First-principles data

[TM] orthorhombic Ni₃Cs₂Te₄ (Fmmm, No. 69): mean electron mass = 0.78 electron masses
[HSE12s] W2Mo3S2Se8 (Cm) (remark: doubtful): mean electron mass = 0.59 electron masses
[HSE06] cubic MnCs₂Br₆ (Fm-3m, No. 225): mean electron mass = 0.69 electron masses
[PBEsol] monoclinic PbCdCs₂O₄ (P2/m, No. 10): mean electron mass = 0.33 electron masses
[HSE12] monoclinic GaZnAgTe₃ (Cm, No. 8): mean electron mass = 0.12 electron masses
[SCAN+rVV10] monoclinic Al₅Ga₂N₇ (C2/m, No. 12): mean electron mass = 0.41 electron masses
[LDA] monoclinic Sn₃Sr₂O₈ (C2/m, No. 12): mean electron mass = 0.34 electron masses
[LDA] monoclinic Bi₃InSSeTe₄ (Cm, No. 8) (remark: doubtful: the gap is so narrow that the bands may be inverted): mean electron mass = 0.18 electron masses
[LDA] rhombohedral CaS₂C₂O₆F₆ (R-3, No. 148), freestanding sheet, 2 monolayers: mean electron mass = 0.73 electron masses
[PBEsol] MgAl2Se4 (I-42m): mean electron mass = 0.18 electron masses
[rVV10] monoclinic TaOI₂ (C2/m, No. 12): mean electron mass = 0.84 electron masses
[PBEsol] tetragonal KRb₄I₅ (I4/mmm, No. 139): mean electron mass = 0.32 electron masses
[r2SCAN] Hf3ZrPt4Al2Bi2 (C2): mean electron mass = 0.65 electron masses
[r2SCAN] rhombohedral Cd₆S₅O (R3, No. 146): mean electron mass = 0.14 electron masses
[LDA] orthorhombic germanous oxide (Imm2, No. 44): mean electron mass = 0.82 electron masses
[HISS+SOC] rhombohedral HgCa₂I₄ (R-3m, No. 166), freestanding sheet, 2 monolayers: mean electron mass = 0.52 electron masses